Calculated properties

Crystal	Space group	Case	Method	Remark	Result
silicon dangling-bond defect with one germanium, one oxygen and one silicon neighbor close to the interface of SiO2 on Si0.5Ge0.5(001) strained to the silicon lattice constant	-	0.7 Å into the Si0.5Ge0.5 from interface 2, total charge 0, reaction: Si• + HF → Si-F + H	r2SCAN	one path at one site in one model; the released atom ends up bonded, not free; an end point may not be fully relaxed; more than one step, with one saddle converged; the path dips below its start; the path dips below its end; only H's modes are counted, with one too many at the saddle; not checked against measurements	zero-point correction to the forward barrier (with hydrogen) -0.039 eV; zero-point correction to the forward barrier (with deuterium) -0.028 eV; zero-point correction to the reverse barrier (with hydrogen) 0.063 eV; zero-point correction to the reverse barrier (with deuterium) 0.044 eV; zero-point correction to the reaction energy (with hydrogen) -0.101 eV; zero-point correction to the reaction energy (with deuterium) -0.072 eV
ordered In0.5Ga0.5As	-	In primary knock-on atom (PKA), CuAu-ordered zinc-blende lattice, recoiling atom coordinated by 4 As, 144-atom supercell at 0 K, launched along [-0.52 -0.3 1] (24° from the nearest bonded neighbour), 1.1 Å impact parameter on the As atom 2.4 Å ahead, one trajectory, recoil energy 17.2 eV	r2SCAN molecular dynamics	-	potential energy over the perfect crystal's (at 73.37 fs) 8.21 eV; potential energy over the perfect crystal's (at 115.82 fs) 12.07 eV; potential energy over the perfect crystal's (at 167.99 fs) 12.19 eV; potential energy over the perfect crystal's (at 250.49 fs) 13.58 eV; potential energy over the perfect crystal's (at 377.99 fs) 10.14 eV; potential energy over the perfect crystal's (at 557.99 fs) 9.74 eV
amorphous In-Zn-O with In:Zn = 2:1	-	Zn atom (bonded to 4 O; 2.58 Å from the defect) at an O vacancy (charge +2; the missing O was bonded to 2 In and 1 Zn; nearest metals In at 2.4 Å, Zn at 2.6 Å, In at 2.8 Å, In at 3.0 Å and In at 3.1 Å)	HSE06 on r2SCAN geometries	such values missed their lab check; a learned potential made the glass	quadrupole coupling C_Q of ⁶⁷Zn 57.0 MHz
zinc-blende GaAs	F-43m	Sn on As's site, net spin 1 μB at charge 0 and 0 μB at charge -1	HSE06	such energies were too low in their lab check	vertical emission energy if radiative (electron capture at charge 0) 0.95 eV; vertical photoionization energy (hole release from charge 0) 0.40 eV
α-alumina	No. 167	nickel interstitial defect, charge +1, spin 1/2, about Ci symmetry, nucleus: Ni with 6 O at 2.01 to 2.13 Å and 2 Al at 2.18 Å, part of the defect and with the most spin	HSE06	transition-metal guests' couplings missed their lab check; much of the isotropic part may be the PAW potential's error; the orbital term is left out, and may be large	principal ⁶¹Ni hyperfine value (smallest in size) -3.44 MHz; principal ⁶¹Ni hyperfine value (middle in size) -18.2 MHz; principal ⁶¹Ni hyperfine value (largest in size) 265 MHz; core-polarization part of the isotropic ⁶¹Ni hyperfine coupling 82.7 MHz
reaction Ru(dmbd)(CO)3* → Ru(CH3C(CH)C(CH2)CH3)(CO)3* + H* on Ru(10-15)	-	dmbd: 2,3-dimethylbutadiene	RPBE//rev-vdW-DF2	it probably has a faster way to split	activation barrier from the adsorbed reactant 0.60 eV; energy of the transition state relative to the gas-phase reactant -1.29 eV
perovskite BaZrO3 with 2 Gd for Ba and 1 Ba vacancy in 8 formula units	-	lowest arrangement found, stress-free, space group Pmm2, pseudocubic axes a ≤ b ≤ c	PBEsol on r2SCAN+rVV10 geometries	not checked against measurements	mean Born effective charge of Zr along a 5.76 e; mean Born effective charge of Zr along b 5.98 e; mean Born effective charge of Zr along c 5.88 e; mean Born effective charge of O along a -2.78 e; mean Born effective charge of O along b -2.89 e; mean Born effective charge of O along c -2.86 e
rhombohedral Bi2Se3	R-3m	Rh on Bi's site, with the pure elements as reservoirs	HSE06	a hybrid suits this metal reservoir poorly; not checked against measurements	formation energy with Fermi level in mid gap 0.06 eV; most stable charge with Fermi level in mid gap 0.00 e; formation energy with Fermi level at valence band top (charge 0) 0.06 eV
Ni2Al3	P-3m1	free-standing 1.4 nm thick (11-20) film, 7 atomic layers	r2SCAN	-	density of states at the Fermi level 0.350 states/(eV atom)
4H-SiC	P63mc	Mg on Si's site next to interstitial F, 4H polytype, charge +1, C1 but nearly Cs symmetry, local vibrational mode: the 3rd highest of 5, mostly of atoms other than the defect's F and Mg, in a phonon gap	PBEsol at r2SCAN's lattice	its lab check passed, but had no case like this; the ground state's spin is unsure	harmonic wavenumber 656 cm-1
h-boron nitride	No. 194	nitrogen-on-boron antisite defect complexed with a boron vacancy, at the measured lattice, charge 0, spin 1/2, about Cs symmetry, nucleus: B with 3 N at 1.39 to 1.47 Å, 1.39 Å from the atom with the most spin	PBEsol on HSE06 geometries	-	isotropic ¹¹B hyperfine coupling a -4.99 MHz; axial ¹¹B hyperfine coupling b (A∥ = a + 2b) 3.40 MHz; quadrupole coupling eQVzz/h of ¹¹B 3.37 MHz; net spin on the atom (in its Voronoi cell) 0.001 electrons
interstitial carbon in an amorphous HfO2–amorphous SiO2 dielectric stack between TiN(001) electrodes, O-rich by 1.7 atoms per nm²	-	in the electrode's outer plane at interface 1 (with the amorphous HfO2), 8.6×10¹³ per cm²	PBEsol	one site in one model; includes a wider rearrangement of the stack; not checked against measurements	formation energy at the electrode's Fermi level (against graphite) 1.40 eV
GaEt3 adsorbed on fluorinated anatase TiO2(101), with 5.2 terminal F and 5.2 bridging F per nm²	-	molecular adsorbate, areal density 0.86 nm⁻²	RPBE-D3//r2SCAN+rVV10	not checked against measurements; partly dissociated, with a bond stretched by over 18%; the gap nearly closes, so it's sensitive to the cell and method	adsorption energy (negative if bound) -0.91 eV
quartz (silica)	No. 154	arsenic substituting for silicon complexed with zirconium substituting for silicon, spin state with total moment 1 μB for defect charge 0 and 0 μB for defect charge -1	r2SCAN	one charge is never the lowest (negative U)	mass-weighted displacement ΔQ between the charge states (0/-1) 5.66 amu^½ Å; largest displacement of an atom between the charge states (0/-1) 0.30 Å
the reaction Rh(CH2CHCHCH2)(Cp)* → Rh(CH2CHCHCH2)* + (Cp)* on Rh(111) precovered with 5.7 NH per nm²	-	1.57 nm² cell	rev-vdW-DF2	this method missed its lab check on clean surfaces' barriers	energy of the transition state relative to the gas-phase reactant -0.95 eV; energy of the transition state less that on the clean surface, both relative to the gas 1.88 eV
oxidative addition reaction Mo(CH2CHCHCH2)2 + SiH2Cl2 → Mo(CH2CHCHCH2)2(SiH2Cl)Cl in the gas phase	-	-	r2SCAN-D4//ωB97X-D3(BJ)	the same calculation in ωB97M-V missed its lab check on activation energies; a lower saddle may exist	activation enthalpy at 298 K (from separated reactants, triplet path) -5.4 kJ/mol
N diffusion along the coincidence interface of Rh(111) with N-terminated TiN(111)	-	matched at 16:13 surface cells, rotated by 13.9°, TiN strained by -0.4% and -0.4%	PBEsol	the same calculation in r2SCAN missed its lab check; an idealized interface	energy of the substitutional N above the most stable state of N there 0.00 eV; energy of the interstitial N above the most stable state of N there 0.04 eV
amorphous In-Ga-Zn oxide (In:Ga:Zn = 2:1:3)	-	Zn atom (bonded to 5 O at 1.95 to 2.25 Å), defect-free, quenched sample 4	HSE06 on r2SCAN geometries	such values missed their lab check; a learned potential made the glass	quadrupole coupling C_Q of ⁶⁷Zn 27.4 MHz
wurtzite gallium nitride	No. 186	nitrogen-on-gallium antisite defect, charge +3, Cs symmetry, local vibrational mode: the 3rd highest of 6	r2SCAN	-	harmonic wavenumber 869 cm-1; harmonic wavenumber (¹⁵N in place of ¹⁴N at the defect's N) 866 cm-1
galena (PbS)	Fm-3m	Ir on Pb's site	r2SCAN+rVV10	-	Bader charge of the Ir atom (defect charge +1) 0.65 e; Bader charge of the Ir atom (defect charge -3) -0.37 e
amorphous In-Ga-O with In:Ga = 1:5	-	Ga atom (neighbours O at 1.82, 1.90, 1.95 and 1.99 Å; nearest metal Ga at 2.90 Å; 2.13 Å from the defect) at an O vacancy holding one H (charge 0; as H on metal; the missing O was bonded to 3 Ga; nearest metals Ga at 1.8 Å, Ga at 2.1 Å, Ga at 2.1 Å, In at 3.2 Å and Ga at 3.4 Å)	LAK on r2SCAN geometries	not checked against measurements; a learned potential made the glass; it may ionize in a larger cell; the isotropic part lacks core polarization; this form is never the stable one in HSE06	isotropic ⁶⁹Ga hyperfine coupling 500 MHz; principal ⁶⁹Ga hyperfine value (smallest in size) 477 MHz; principal ⁶⁹Ga hyperfine value (middle in size) 481 MHz; principal ⁶⁹Ga hyperfine value (largest in size) 542 MHz
gaseous HfH(NMe2)3	-	name: tris(dimethylamido)hydridohafnium	binary-encounter-Bethe (BEB) theory on Hartree-Fock orbitals with an ωB97M-V threshold	not checked against measurements	electron-impact ionization rate coefficient (Maxwellian electrons, kT = 2 eV) 1.1e-15 m³/s; electron-impact ionization rate coefficient (Maxwellian electrons, kT = 3 eV) 7.2e-15 m³/s
reaction Cu(Me-amd)* → Cu(CH3NC(CH2)NCH3)* + H* on Al/Cu-terminated θ-CuAl2(101)	-	Me-amd: N,N'-dimethylacetamidinate	harmonic transition-state theory on rev-vdW-DF2	this method missed its lab check on barriers	log10 of the forward rate constant in s⁻¹ (200 °C) -1.8; log10 of the forward rate constant in s⁻¹ (300 °C) 0.5; log10 of the forward rate constant in s⁻¹ (400 °C) 2.1; log10 of the backward rate constant in s⁻¹ (300 °C, per site at unit coverages) 6.8; log10 of the reaction probability per collision from the gas (300 °C) 0.0
nickel monoaluminide	No. 221	S randomly substituted for Al, concentration 6% on the aluminum sublattice, 2.8 per 100 sites overall, frozen ions, orientationally averaged	PBEsol + Kubo-Greenwood	-	residual resistivity 22.3 μΩ cm; residual resistivity per defect concentration 7.9 μΩ cm per % of sites
monoclinic zirconia	No. 14	erbium substituting for zirconium	DD-RSH-CAM	this method missed its lab check; 4f levels left out	transition level above valence band (+2/+1) 1.18 eV; transition level below conduction band (+2/+1) 5.15 eV; transition level above valence band (+1/-1) 1.59 eV; transition level below conduction band (+1/-1) 4.74 eV
freestanding polar orthorhombic (Pmn2_1) HfO2 (011) slab with 5 cation layers	-	indexed with a = 3.4 Å, b = 5.1 Å, c = 3.8 Å, 2 × (O → NH) per 43 Å² on each surface	PBEsol on r2SCAN+rVV10 geometries	not checked against measurements	energy of the crystal that it was cut from relative to the bulk monoclinic (P21/c) phase 115.1 meV per cation
amorphous In-Zn-O with In:Zn = 1:5	-	O atom (bonded to 3 Zn; to 4 Zn without the defect; 2.51 Å from the defect) at interstitial H (charge +1; as a hydroxyl; nearest metals Zn at 2.4 Å, Zn at 2.4 Å, Zn at 2.6 Å, Zn at 2.6 Å and In at 2.7 Å)	LAK on r2SCAN geometries	such values missed their lab check; a learned potential made the glass	quadrupole coupling C_Q of ¹⁷O 3.19 MHz
S-substituted bixbyite Y2O3(111) (0.5 O per nm² replaced by S, starting from the bare surface)	-	reaction O(surface) + H2S(g) → S(surface) + H2O(g), A = 1.94 nm² per surface cell	(RPA+rSE)@PBEsol//r2SCAN+rVV10	not checked against measurements; rSE may overbind here	mean reaction energy (from zero up to this coverage) -0.09 eV
amorphous oxide with a metal composition of In:Ga:Zn = 1:1:2	-	O atom (bonded to 4 In; 3.23 Å from the defect) at an O vacancy holding two H (charge +2; as one H on metal and a hydroxyl; the missing O was bonded to 1 Ga and 2 Zn; nearest metals Ga at 1.9 Å, Zn at 2.0 Å, Zn at 2.5 Å, Ga at 3.3 Å and Zn at 3.4 Å)	r2SCAN	such values missed their lab check; a learned potential made the glass	quadrupole coupling C_Q of ¹⁷O -3.70 MHz; field-gradient asymmetry η 0.20
clean Co(0001) single-crystal surface	-	ordered monolayer of the carboxylic acid C13H10O2 (R-COOH → RCOO* + ½ H2, R = biphenyl-4-yl), 2-molecule cell, 3.81 molecules/nm²	BEEF-vdW on rev-vdW-DF2 geometries	not checked against measurements; uncertain by about 0.2 μB	change in the ferromagnetic slab's spin moment on coating 0.0 μB per molecule
ZnSnO3 glass	-	reaction Zn-O + H2 → Zn-H + H-O of one molecule with one Zn-O bond, local environment of one typical 2.07 Å bond: 4 O around the attacked Zn, 3 Zn and 1 Sn around the departing O, with angles of 80°, 109° and 125° to the bond at the latter	rev-vdW-DF2 on r2SCAN+rVV10 geometries	barely checked against measurements; a learned potential made the glass; other bonds change too; probably about 0.2 eV too low, to judge by coupled cluster on molecules; the search is unsure in glasses with a metal; reducing the cations instead may be far more favourable; the energy may include a settling of the glass; a higher saddle may lie on the way	transition-state energy (relative to the free gas and the empty glass) 1.92 eV
diamond-cubic germanium	No. 227	platinum interstitial defect, charge state 0, 1×10²⁰ defects per cm³	r2SCAN + T-matrix and Boltzmann transport	this method missed its lab check	reduction of the lattice thermal conductivity at 300 K 54 %; added thermal resistivity at 300 K 19 m K/kW